- SrCaNi4F12 (space group C2/m): BLYP (remark: doubtful: it includes the strain energy of another functional's geometry) ΔE_mix vs. P-31m SrNi2F6 and P-31m CaNi2F6 4.855 meV atom⁻¹